HSE06 ΔSCF on r2SCAN+rVV10 geometries gives a C atom (in a molecule with no bond to the surface; bonded to O and Ru; one of 2 alike) of intact adsorbed RuCpEt(CO)2 on amorphous SiO2 with 4.1 OH per nm² (coverage 0.69 per nm²) (remark: not checked against measurements; one small patch, and a learned potential made the glass; the surface is metastable, as it has a lower form) a core-level C 1s binding-energy shift (relative to C bonded to O and Ru in gaseous RuCpEt(CO)2) of -0.52 eV.
RPBE on r2SCAN+rVV10 geometries predicts that a polar Pca2_1 Hf0.5Zr0.5O2(001) slab between the (110) faces of two tungsten electrodes shorted together (8 cation planes thick, ordered alloy, bcc W strained to fit the film, abrupt single-domain model, polarization counted from cubic fluorite, with 1/2 H added for each outermost cation at its top interface, polarized toward the top interface) (remark: not checked against measurements) has a change in conduction band offset at the top electrode relative to the stoichiometric interface of -0.13 eV.
HSE06 (relaxed in HSE06) predicts that the N_O defect in a-In-Zn-O (In/Zn = 1/3) (at an O site originally bonded to Zn at 1.97 Å, Zn at 1.99 Å, Zn at 2.06 Å, In at 2.22 Å) (remark: a learned potential made the glass; not checked against measurements, and a related check on crystals missed; one site in one model) has an effective U parameter (correlation energy) of -0.22 eV.
harmonic transition-state theory on rev-vdW-DF2 predicts that the H-transfer step from adsorbed CH3C(CH3)N to the Ni(111) surface, CH3C(CH3)N* → CH3C(CH2)N* + H* (remark: this method missed its lab check on barriers) has a 200 °C forward rate constant, log10(k/s⁻¹) of 5.1, a 300 °C forward rate constant, log10(k/s⁻¹) of 6.3, a 400 °C forward rate constant, log10(k/s⁻¹) of 7.2 and a log10 of the reverse rate coefficient in s⁻¹ per surface site at 300 °C, for unit coverages of the reacting species of 7.1.